First-principles data

r²SCAN+rVV10 gives cubic V₃Sb (110)/orthorhombic K₂PtS₂ (001), coincidence cell 3 a d_min (film–substrate) of 2.29 Å and an interface dipole Δ of 3.19 eV.
r²SCAN+rVV10 gives 3C-Ag (110)/trigonal Li₂CeP₂ (0001) a d_min (film–substrate) of 2.44 Å and an interface dipole Δ of 1.24 eV.
r²SCAN+rVV10 gives hexagonal Re (101̄0)/hexagonal GaN (101̄0) a d_min (film–substrate) of 1.97 Å and an interface dipole Δ of 0.234 eV.
r²SCAN+rVV10 gives orthorhombic YGe (001)/SiO₂ (100) (I4̄2d) a d_min (film–substrate) of 2.16 Å.